DFT results

According to LAK on r2SCAN geometries, an O atom (bonded to 3 In; 3.03 Å from the defect) at interstitial H (charge -1; as H on metal; nearest metals In at 1.9 Å, In at 2.0 Å, In at 2.9 Å, In at 3.0 Å and In at 3.2 Å) in amorphous In2O3 (remark: such values missed their lab check; a learned potential made the glass; usually not the lowest form at this charge) has a ¹⁷O NMR quadrupolar coupling parameter C_Q of 5.54 MHz. At the LAK on r2SCAN geometries level, an O atom (bonded to 3 In and 1 Zn; 2.68 Å from the defect) at interstitial H (charge -1; as a hydroxyl; nearest metals In at 2.3 Å, Zn at 2.4 Å, In at 2.6 Å, In at 2.7 Å and In at 3.4 Å) in a-InGaZnO (In:Ga:Zn = 4:1:1) (remark: such values missed their lab check; a learned potential made the glass; it may ionize in a larger cell; metals trap two of the electrons, and in HSE06 such forms are almost never as stable as charge +1; includes a lasting rearrangement of the glass) shows a ¹⁷O NMR quadrupolar coupling parameter C_Q of 2.42 MHz. According to r²SCAN, an O atom (bonded to 1 In and 2 Ga; 2.87 Å from the defect) at an O vacancy (charge 0; the missing O was bonded to 1 In and 2 Ga; nearest metals In at 1.7 Å, Ga at 1.8 Å, Ga at 2.5 Å, Ga at 3.3 Å and In at 3.4 Å) in a-In-Ga-O (cation ratio In:Ga = 2:1) (remark: such values missed their lab check; a learned potential made the glass; includes a lasting rearrangement of the glass) has a ¹⁷O NMR quadrupolar coupling parameter C_Q of 4.86 MHz and an EFG tensor asymmetry of 0.11. At the r²SCAN level, an O atom (bonded to 3 Ga; 3.57 Å from the defect) at interstitial H (charge -1; as a hydroxyl; nearest metals Ga at 2.5 Å, Ga at 2.5 Å, Ga at 2.7 Å, Ga at 3.0 Å and Ga at 3.1 Å) in a-In-Ga-O (cation ratio In:Ga = 1:5) (remark: such values missed their lab check; a learned potential made the glass; metals trap two of the electrons, and in HSE06 such forms are almost never as stable as charge +1; includes a lasting rearrangement of the glass) shows a ¹⁷O NMR quadrupolar coupling parameter C_Q of 7.43 MHz and an EFG tensor asymmetry of 0.23. At the LAK on r2SCAN geometries level, an O atom (bonded to 3 In and 1 Zn; 3.31 Å from the defect) at interstitial H (charge +1; as a hydroxyl; nearest metals Zn at 2.3 Å, In at 2.4 Å, In at 2.5 Å, Zn at 2.6 Å and In at 3.0 Å) in a-InGaZnO (In:Ga:Zn = 5:1:6) (remark: such values missed their lab check; a learned potential made the glass) shows a ¹⁷O NMR quadrupolar coupling parameter C_Q of -3.41 MHz. At the LAK on r2SCAN geometries level, an O atom (bonded to 3 In and 1 Ga; 3.06 Å from the defect) at an O vacancy (charge +2; the missing O was bonded to 1 In and 2 Ga; nearest metals Ga at 2.0 Å, Ga at 2.1 Å, In at 2.2 Å, Ga at 3.2 Å and In at 3.2 Å) in a-In-Ga-O (cation ratio In:Ga = 3:1) (remark: such values missed their lab check; a learned potential made the glass) shows a ¹⁷O NMR quadrupolar coupling parameter C_Q of -2.49 MHz. According to HSE06 on r2SCAN geometries, an O atom (bonded to 2 Ga and 1 Zn; 3.75 Å from the defect) at interstitial H (charge -1; as H on metal; nearest metals In at 1.7 Å, Ga at 3.1 Å, Ga at 3.5 Å, Zn at 3.7 Å and Ga at 3.7 Å) in underdense amorphous InGaZnO$_{4}$ of density 5.24 g/cm³ (remark: such values missed their lab check; a learned potential made the glass; usually not the lowest form at this charge; the sign means little, as η is near 1) has a ¹⁷O NMR quadrupolar coupling parameter C_Q of 5.25 MHz. According to r²SCAN, an O atom (bonded to 1 In and 3 Zn at 1.96 to 2.20 Å) in amorphous In-Zn oxide (In:Zn = 1:5) (defect-free, quenched sample 2) (remark: such values missed their lab check; a learned potential made the glass) has a ¹⁷O NMR quadrupolar coupling parameter C_Q of -1.98 MHz and an EFG tensor asymmetry of 0.59. According to r²SCAN, an O atom (bonded to 2 In and 1 Ga at 1.85 to 2.12 Å) in a-InGaZnO (In:Ga:Zn = 5:1:3) (no defects, quench #4) (remark: such values missed their lab check; a learned potential made the glass) has a ¹⁷O NMR quadrupolar coupling parameter C_Q of 6.00 MHz and an EFG tensor asymmetry of 0.43. At the LAK on r2SCAN geometries level, an O atom (bonded to 1 In and 2 Ga at 1.86 to 2.16 Å) (the lower in coupling of 2 such) in a-InGaZnO (In:Ga:Zn = 1:2:1) (no defects, quench #4) (remark: such values missed their lab check; a learned potential made the glass) shows a ¹⁷O NMR quadrupolar coupling parameter C_Q of 5.42 MHz. At the LAK on r2SCAN geometries level, an O atom (of a hydroxyl; neighbours Zn at 2.04 Å (which has 4 O), In at 2.20 Å (6 O), Zn at 2.25 Å (4 O); H at 0.965 Å; 0.97 Å from the defect) at interstitial H (charge +1; as a hydroxyl; nearest metals Zn at 2.6 Å, In at 2.7 Å, Zn at 2.8 Å, In at 2.9 Å and In at 3.2 Å) in a-In-Zn-O (cation ratio In:Zn = 5:1) (remark: such values missed their lab check; a learned potential made the glass) shows a ¹⁷O NMR quadrupolar coupling parameter C_Q of -6.79 MHz and an EFG tensor asymmetry of 0.49. According to LAK on r2SCAN geometries, an O atom (bonded to 1 In and 3 Zn; 2.89 Å from the defect) at interstitial H (charge +1; as a hydroxyl; nearest metals Zn at 2.5 Å, Zn at 2.5 Å, In at 2.8 Å, In at 2.9 Å and In at 3.1 Å) in a-In-Zn-O (cation ratio In:Zn = 1:1) (remark: such values missed their lab check; a learned potential made the glass) has a ¹⁷O NMR quadrupolar coupling parameter C_Q of -1.73 MHz. According to r²SCAN, an O atom (bonded to 2 In and 2 Zn; 2.34 Å from the defect) at interstitial H (charge -1; as H on metal; nearest metals Zn at 1.6 Å, Zn at 1.7 Å, In at 2.7 Å, Zn at 2.7 Å and In at 2.8 Å) in amorphous In-Zn oxide (In:Zn = 1:3) (remark: such values missed their lab check; a learned potential made the glass; usually not the lowest form at this charge) has a ¹⁷O NMR quadrupolar coupling parameter C_Q of 1.58 MHz and an EFG tensor asymmetry of 0.20. At the r²SCAN level, an O atom (bonded to 3 Ga; 2.84 Å from the defect) at an O vacancy holding one H (charge +1; as H on metal; the missing O was bonded to 1 Ga and 3 Zn; nearest metals Ga at 1.7 Å, Zn at 2.1 Å, Zn at 2.1 Å, Zn at 2.3 Å and Ga at 3.0 Å) in a-InGaZnO (In:Ga:Zn = 1:3:2) (remark: such values missed their lab check; a learned potential made the glass) shows a ¹⁷O NMR quadrupolar coupling parameter C_Q of 4.73 MHz and an EFG tensor asymmetry of 0.48. According to LAK on r2SCAN geometries, an O atom (bonded to 1 In, 1 Ga and 2 Zn; 2.50 Å from the defect) at interstitial H (charge -1; as H on metal; nearest metals Zn at 1.8 Å, In at 1.8 Å, Zn at 3.0 Å, Ga at 3.0 Å and In at 3.0 Å) in a-InGaZnO (In:Ga:Zn = 2:1:2) (remark: such values missed their lab check; a learned potential made the glass; usually not the lowest form at this charge; includes a lasting rearrangement of the glass) has a ¹⁷O NMR quadrupolar coupling parameter C_Q of 3.06 MHz. At the r²SCAN level, an O atom (bonded to 1 Ga and 3 Zn; 3.98 Å from the defect) at an O vacancy holding one H (charge +1; as H on metal; the missing O was bonded to 1 Ga and 3 Zn; nearest metals Zn at 1.7 Å, Zn at 1.8 Å, Zn at 2.6 Å, Ga at 3.2 Å and Ga at 3.2 Å) in amorphous Ga-Zn oxide (Ga:Zn = 1:1) (remark: such values missed their lab check; a learned potential made the glass; includes a lasting rearrangement of the glass) shows a ¹⁷O NMR quadrupolar coupling parameter C_Q of 2.27 MHz and an EFG tensor asymmetry of 0.28.